r²SCAN+U gives orthorhombic bismuth chromite (1 0 0) (2 O termination above Bi) an atom-projected moment m of the Cr atoms closest to the surface of 2.29 μB.
r²SCAN predicts that Mn$_{3}$FeCo$_{4}$ (1 0 1) in P4/mmm (a half-occupied layer of Fe termination above Co) has an atom-projected moment m of the Fe atoms closest to the surface of 3.18 μB, an atom-projected moment m of the Co atoms closest to the surface of 2.10 μB and an atom-projected moment m of the Mn atoms closest to the surface of 3.82 μB.
r²SCAN+U predicts that BaNi$_{2}$(PO$_{4}$)$_{2}$ (0001) in R-3 (a half-occupied layer of Ba termination above O) has an atom-projected moment m of the Ni atoms closest to the surface of 1.71 μB.
r²SCAN predicts that the (110) surface of YCr2Al20 in Fd-3m (ending in half a plane of CrAl over 2 Al) has an atom-projected moment m of the Cr atoms closest to the surface of 3.45 μB.
r²SCAN predicts that Ni$_{8}$Ir (1 1 0) in I4/mmm (3 Ni termination above Ni$_{2}$Ir) has an atom-projected moment m of the Ni atoms closest to the surface of 0.87 μB and an atom-projected moment m of the Ir atoms closest to the surface of 0.84 μB.
r²SCAN predicts that half-Heusler MnPtSn (1 0 0) in F-43m (a half-occupied layer of Pt termination above MnSn) has an atom-projected moment m of the Mn atoms closest to the surface of 4.12 μB.
r²SCAN predicts that the (101) surface of TiAu4 in I4/m (ending in half a plane of Ti over Au) has an atom-projected moment m of the Ti atoms closest to the surface of 1.01 μB.
r²SCAN predicts that the (20-1) surface of Sc2FeGe2 in C2/m (ending in Sc over Ge) has an atom-projected moment m of the Fe atoms closest to the surface of 2.42 μB.
r²SCAN gives Y$_{2}$CoRu$_{3}$ (10-11) in R-3m (a half-occupied layer of Ru termination above Y) an atom-projected moment m of the Co atoms closest to the surface of 1.77 μB.
r²SCAN gives the (10-10) surface of hexagonal FeGe in P6/mmm (ending in half a plane of FeGe over Ge) an atom-projected moment m of the Fe atoms closest to the surface of 2.58 μB.
r²SCAN predicts that PuPt (1 1 0) in Cmcm (Pu termination above Pt) has an atom-projected moment m of the Pu atoms closest to the surface of 5.05 μB.
r²SCAN gives BaMn$_{3}$(PO$_{4}$)$_{3}$ (0 1 1) in Imma (a half-occupied layer of MnO$_{4}$ termination above 2 Mn) an atom-projected moment m of the Mn atoms closest to the surface of 3.88 μB.